Computed values

formula  space group  case  functional  result  experiment
LiBO2  Pmc21  -  hybrid DFT (HSE06)  total magnetic moment per atom 0.00 μB/atom  -
CsScI4  I41/a  -  r2SCAN+rVV10  total magnetic moment per atom 0.00 μB/atom  -
Tl2GeI4  P21212  -  r2SCAN+rVV10  total magnetic moment per atom 0.00 μB/atom  -
LiZrS2  P-3m1  -  DFT (PBEsol)  volumetric mass density 3.95 g/cm3; electronic DOS g(EF) 0.35 per eV per atom  -
Li2Mg2Ga5Al  P4/mmm  -  DFT (PBEsol)  total magnetic moment per atom 0.00 μB/atom  -
PdBeSi  F-43m  -  DFT (r2SCAN)  volume 14.2 A^3/atom  -
Rb2NaAlCl6  Fm-3m  -  r2SCAN+rVV10  volume 25.1 A^3/atom  -
Sb2O3  C2/c  no spin  r2SCAN+rVV10  heat of formation -1.43 eV per atom  Sb4O6 (senarmontite, cubic, Fd-3m): formation enthalpy -336.8 kcal/mol, or -1.461 eV/atom
Cs4PtAu3  P2/m  -  r2SCAN+rVV10, from the optical spectrum  free-carrier plasma energy 2.96 eV  -
BaSbF  P4/nmm  -  r2SCAN+rVV10  volume 28.4 A^3/atom  -
NbSF3  Imm2  -  DFT (r2SCAN)  r2SCAN electronic dielectric constant 2.97  -
β-TeI  -  -  optB86b-vdW  total magnetic moment per atom 0.00 μB/atom  -